Computed values

* (Y, Nb)-codoped t-HfO₂ (P42/nmc) with dopants on 6.25% and 6.25% of cation sites, respectively, stress-free, one quasi-random Hf28Y2Nb2O64 cell: r2SCAN+rVV10 mean atomic charge of Y from Bader analysis 2.26 e, mean atomic charge of Hf from Bader analysis 2.74 e, mean atomic charge of Nb from Bader analysis 2.84 e, mean atomic charge of O from Bader analysis -1.36 e
* the reaction CHCHCCH* + O* → CHCCHC* + OH* on Ir(211): optB88-vdW//rev-vdW-DF2 (remark: the same calculation in rev-vdW-DF2 missed its lab check) activation energy relative to the separately adsorbed reactants 1.35 eV
* cleavage of the Si-N bond in Si(NHSiH₃)₂(OH)-NHSiH₃ (a Si3N4 model cluster) by aqueous F⁻, 3 further explicit waters, etchant at 1 mol/L, associative path: ωB97M-V/SMD//B3LYP-D4 (remark: this method missed its lab check) electronic energy of the pre-reaction complex with respect to the separated reactants -53.1 kJ mol⁻¹, electronic energy change from the separated reactants to the first transition state (forming the Si-F bond) -27.7 kJ mol⁻¹, electronic energy change from the separated reactants to the first intermediate (adduct) -53.9 kJ mol⁻¹, ΔE_elec of the H-transfer transition state TS2 vs. separated reactants -12.6 kJ mol⁻¹, electronic energy of the second intermediate (adduct) relative to the isolated reactants -18.8 kJ mol⁻¹, ΔE‡_elec (separated reactants → TS3, Si–N bond rupture with H transfer) -6.0 kJ mol⁻¹
* 3C-SiC in F-43m, no. 216, indium-on-silicon substitution (In_Si): r2SCAN with HSE06 band edges + a polaron self-interaction correction (remark: may be too deep; this method missed its lab check) ε(0/1−) − Ev 0.59 eV, Ec − ε(0/1−) 1.64 eV
* La–Y co-doped polar o-phase HfO₂ (Pca2_1) with La on 6.25% and Y on 6.25% of cation sites, compensated by vacancies on 3.12% of O sites, stress-free, one quasi-random Hf28La2Y2O62 cell: DFT (LDA) (remark: not checked against measurements) a 5.186 Å, lattice parameter b 5.044 Å, c 5.082 Å
* interstitial H in amorphous In-Ga-Zn oxide (In:Ga:Zn = 3:1:2), 168-atom sample no. 7: HSE06 (relaxed in HSE06) + transition-state theory with r2SCAN prefactors (remark: a learned potential made the glass; the activation energy is too high, to judge by measurements) Ea of defect diffusion in charge state +1, 100–400 °C 1.38 eV, log₁₀(D₀ / cm² s⁻¹) for charge state +1, 100–400 °C -0.5
* hydroxylated m-ZrO₂(-111) surface (4.5 bridging OH/nm²), reaction C5H7O2* + H2O → Hacac + OH* at a full inhibitor layer of acetylacetone (enol) (bound by Hacac + OH* → C5H7O2* + H2O; 3.0 per nm²), 1.33 nm² cell, gas at 10 Pa: transition-state theory on rev-vdW-DF2//r2SCAN+rVV10 (remark: r2SCAN+rVV10 missed its lab check on layers' densities and losses; an upper limit; the loss may only thin the layer) log10 of the net turnover frequency in s⁻¹ at 150 °C, neglecting competing reactions -9.0, log10 of the net turnover frequency in s⁻¹ at 250 °C, neglecting competing reactions -7.3, log10 of the net turnover frequency in s⁻¹ at 350 °C, neglecting competing reactions -6.1, log10 of the net turnover frequency in s⁻¹ at 450 °C, neglecting competing reactions -5.2
* regular Si-O bond near the interface of HfO2/SiO2 on Si(001), 1.7 Å into the amorphous SiO2 from interface 1, the upper (001) face of Si against SiO2, total charge 0, reaction: among the atoms of Si-O + H2O, a step that breaks Hf-O and O-H and forms O-H and Si-O: HISS + transition-state theory with a kT/h prefactor (remark: one path at one site in one model; a more direct path may be much lower; an end point may not be fully relaxed; not checked against measurements) log10(kf/s⁻¹) with zero-point energy correction at 125 °C -26.6, log10(kf/s⁻¹) with zero-point energy correction at 400 °C -10.2, zero-point-corrected log10 of the reverse reaction rate in s⁻¹ at 125 °C 5.2, zero-point-corrected log10 of the reverse reaction rate in s⁻¹ at 400 °C 8.6
* GaAs(110), with one OH on each top Ga and one H on each top As, etch step *AsH + HF(g) → F (on 1 Ga) + *AsH-H (HF splitting its H-F bond), 1.35 nm² cell: transition-state theory on r2SCAN+rVV10 (remark: not checked against measurements; a higher saddle may lie on the way; the surface is metastable, as it has a lower form) log10 of the pseudo-first-order rate constant in s⁻¹ per free site, from the gas at 1 Torr and 250 °C -4.9, log10 of the pseudo-first-order rate constant in s⁻¹ per free site, from the gas at 1 Torr and 600 °C -2.1, log10 of the unimolecular rate constant in s⁻¹ at 25 °C, adsorbed state to transition state -14.4, log10 of the unimolecular rate constant in s⁻¹ at 250 °C, adsorbed state to transition state -3.0, log10 of the unimolecular rate constant in s⁻¹ at 600 °C, adsorbed state to transition state 3.1
* Bi on S's site in free-standing monolayer 1T-SnS2: DFT-HSE06 (remark: such sites, shapes and spins missed their lab check) total magnetic moment (spin only) in charge state +2 1 μ_B, nearest-neighbour Bi–S distance in charge state +2 2.60 Å, Bader partial charge on the Bi atom, cell charge +2 0.57 e, total magnetic moment (spin only) in charge state +1 0.0 μ_B, nearest-neighbour Bi–S distance in charge state +1 2.57 Å, Bi height above the top atomic layer in charge state +1 0.55 Å
* first intermediate in the aqueous cleavage of the Si-N bond of SiH(NH2)2-NHSiH3 (a cluster model of hydrogen-rich nitride or polysilazane) by OH⁻, 3 further explicit waters, etchant at 1 mol/L, associative path; at this point: adduct: ωB97M-V/SMD//B3LYP-D4 Wiberg bond order (WBO) of the silicon–nitrogen bond to the leaving group 0.69, IAO-derived charge of the silicon center 1.50 e, leaving N atom charge (IAO) -1.18 e, WBI of the newly formed Si–O bond 0.49
* TiN(100) (clean surface), bis(ethylcyclopentadienyl)ruthenium adsorbed on a full inhibitor layer of pyridine (bound by pyridine → C5H4N* + ½ H2; 4.5 per nm²), 1.78 nm² cell: transition-state theory on rev-vdW-DF2//r2SCAN+rVV10 (remark: not checked against measurements; with estimated vibrations) decadic logarithm of the molecular desorption rate constant in s⁻¹ at 150 °C 12.4
* bilayer of α-In2Se3 (fourfold side down) on α-In2Se3 (fourfold side up) in AcBbA BaAcB stacking, sites lettered from the bottom, anions in capitals: rev-vdW-DF2 with spin-orbit coupling (remark: not checked against measurements) VB edge position at Γ relative to E_vac on the upper side -6.424 eV, share of the VBM partial charge density in layer 1 from the bottom 50 %, share of the VBM partial charge density in layer 2 from the bottom 50 %, CBM at Γ vs. vacuum (top surface) -5.989 eV, share of the CBM partial charge density in layer 1 from the bottom 50 %, share of the CBM partial charge density in layer 2 from the bottom 50 %
* amorphous InGaZnO_x (In/Ga/Zn molar ratio 2/1/1), O atom (bonded to 3 In; 3.48 Å from the defect) at an O vacancy (charge 0; the missing O was bonded to 2 In, 1 Ga and 1 Zn; nearest metals Ga at 1.7 Å, In at 2.0 Å, In at 2.2 Å, Zn at 2.2 Å and Zn at 3.1 Å): DFT-r2SCAN (remark: such values missed their lab check; a learned potential made the glass; it may ionize in a larger cell) ¹⁷O quadrupolar coupling constant C_Q 3.96 MHz, EFG asymmetry parameter η 0.78
* pristine GaN (10-10) facet, N atom (in C2H6N; bonded to 2 C, and to Ga of the surface) of the adsorbed product of the step SiMe3(NMe2) → SiMe3* + NMe2*, coverage 1.01 per nm²: PBEsol ΔSCF on r2SCAN+rVV10 geometries (remark: its lab check passed, but had no case like this; the product may have lower forms) N 1s XPS binding energy referred to the vacuum level of the surface before adsorption and calibrated to a single measured peak 402.47 eV, N 1s binding energy shift relative to the substrate peak 0.39 eV
* amorphous In-Ga-Zn oxide (In:Ga:Zn = 1:3:6), Zn atom (with a share of the trapped electrons; neighbours O at 1.99, 2.13 and 2.22 Å; nearest metal Zn at 2.51 Å; 2.69 Å from the defect) at interstitial H (charge -1; as a hydroxyl; nearest metals Zn at 2.5 Å, Zn at 2.6 Å, Zn at 2.7 Å, Ga at 2.8 Å and Ga at 2.8 Å): r2SCAN ΔSCF (remark: not checked against measurements; a learned potential made the glass; metals trap two of the electrons, and in HSE06 such forms are almost never as stable as charge +1; without the cell's charged background, about 0.2 eV higher per unit of positive charge) Zn 2p BE shift vs. mean Zn BE of the defect-free film 0.42 eV